Simulation summary

Cu₂CdGeSe₂Te₂ (space group Fmm2) by r²SCAN -> near-Fermi-level density of states (DOS, window half-width ≈ 0.4 eV) 0.095 states/eV per atom